First-principles data

## uncovered (110) face of tungsten, F atom (bonded to 2 W of the surface) of reacted MoF6 (split into F4Mo (on W) and 2 × F (on W)), coverage 0.88 per nm²
RPBE ΔSCF on r2SCAN+rVV10 geometries results
remark: not checked against measurements; other products may be lower
F 1s binding energy shift relative to F bonded to Mo in gas-phase MoF6 (work function of the adsorbate-free surface added): -3.83 eV

## clean AlN(10-10) surface, F atom (bonded to Al of the surface; F-surface Al 1.66 Å) of reacted NF3 (split into N (on N) and 3 × F (on Al)), coverage 1.08 per nm²
r2SCAN ΔSCF on r2SCAN+rVV10 geometries results
remark: not checked against measurements; other products may be lower
ΔEB(F 1s) relative to N-bonded F in NF3 gas: -6.40 eV
initial-state contribution to the fluorine 1s chemical shift from fluorine bonded to nitrogen in NF3 vapour: -5.28 eV
final-state effect on the F 1s core-electron binding energy shift from F bonded to N in gaseous NF3: -1.12 eV

## clean (010) face of orthorhombic NiSi (Pnma, shortest axis b), F atom (in FSi; bonded to Si) of reacted SiF2 (split into FSi (on Ni and Si) and F (on Si)), coverage 0.89 per nm²
PBEsol ΔSCF on r2SCAN+rVV10 geometries results
remark: not checked against measurements; the thin slab distorts; the surface is metastable, as it has a lower form; other products may be lower
F 1s binding energy shift relative to F bonded to Si in gas-phase SiF2 (work function of the adsorbate-free surface added): -3.43 eV

## clean TiN(100) surface, F atom (in C4F6; bonded to C; F-C 1.35 Å; one of 2 alike) of reacted octafluorocyclobutane (split into C4F6 (on Ti) and 2 × F (on Ti)), coverage 0.86 per nm²
PBEsol ΔSCF on r2SCAN+rVV10 geometries results
remark: not checked against measurements; other products may be lower; a charge-transfer final state, so the main line may lie higher
F 1s binding energy shift relative to F bonded to C in gas-phase C4F8 (work function of the adsorbate-free surface added): -3.18 eV

## bare RuAl(110), F atom (bonded to Al of the surface) of reacted XeF2 (split into Xe (on Ru), F (on Al) and F (on Al and Ru)), coverage 1.00 per nm²
PBEsol ΔSCF on r2SCAN+rVV10 geometries results
remark: not checked against measurements; other products may be lower
F 1s binding energy shift relative to F bonded to Xe in gas-phase XeF2 (work function of the adsorbate-free surface added): -2.52 eV

## amorphous Al2O3 with 7.2 F per nm², F atom (bonded to Xe, and to Al of the surface) of intact adsorbed XeF2, coverage 0.90 per nm²
r2SCAN ΔSCF on r2SCAN+rVV10 geometries results
remark: not checked against measurements; one small patch, and a learned potential made the glass; the surface is metastable, as it has a lower form; at best metastable, as a reacted form is lower; less sure, as electrons probably drifted into a level that the hole pulls down
ΔEB(F 1s) relative to Xe-bonded F in XeF2 gas: 1.38 eV
final-state effect on the F 1s core-electron binding energy shift from F bonded to Xe in gaseous XeF2: -0.79 eV

## bixbyite diindium trioxide, F_i-Sn_In, charge 0, on the In site with 6 O at 2.18 Å, atom: F with 4 In at 2.20 to 2.52 Å and 6 O at 2.44 to 2.61 Å, part of the defect
HSE06 ΔSCF on r2SCAN geometries results
remark: such values missed their lab check, which had only other elements
ΔEB(F 1s) relative to F_O (q = +1): -1.83 eV

## diamond-cubic germanium (space group Fd-3m), F_i-C_Ge, at the measured lattice, charge -1, atom: F with 4 Ge at 2.11 to 2.58 Å and 1 C at 2.67 Å, part of the defect
r2SCAN ΔSCF results
remark: such values missed their lab check, which had only other elements; one k-point can split like atoms by about 0.3 eV
F 1s core-level shift with respect to the fluorine interstitial in the -1 charge state: 0.82 eV
F 1s initial-state CLS vs. F_i (q = -1): 0.76 eV
final-state contribution to the F 1s core-level shift relative to interstitial F in charge state -1: 0.06 eV